Task: estimate the PET-OMat-S (machine-learned potential) result for ScInGaN3 in C2/c.
Answer: K_0 175 GPa

Q: What does DFT-PBE give for cubic PbTiO3 in Pm-3m?
A: The calculated VBM–CBM gap is 1.62 eV.

Task: estimate the DFT-PBE result for NiAs-type titanium arsenide in P63/mmc, No. 194 ((0001) biaxial strain, ε_∥ = +1.6%, ε_⊥ = 0).
Answer: lowest optical phonon frequency at Γ (imaginary shown as negative) 178.1 cm-1

Q: What does PET-OMAD-S (machine-learned potential) give for GaAl in R-3m, No. 166 ((0001) plane strained biaxially by -2%)?
A: The lowest optical phonon frequency at Γ (imaginary shown as negative) is 82.19 cm-1.

Task: estimate the DFT-PBEsol result for AlGa3N2Sb2 in Cm (at 1.5 GPa).
Answer: calculated VBM–CBM gap 0.00 eV

Task: estimate the DFT-PBEsol result for V6BC3 in Amm2.
Answer: volume per atom 9.1 Å3/atom

Task: estimate the revPBE result for AuCu2 in P-3m1, No. 164 (-3% [0001] uniaxial strain, lateral dimensions fixed).
Answer: D(E) averaged from about 0.2 eV below to about 0.2 eV above E_F 0.287 states/eV per atom, mean Fermi speed 10.94 10⁵ m/s and longitudinal stress in uniaxial tension (+) or compression (−) -6.482 GPa

Task: estimate the MACE-MPA-0+D3(BJ) (machine-learned potential) result for WSeTe in P63mc, No. 186.
Answer: formation enthalpy -0.33 eV per atom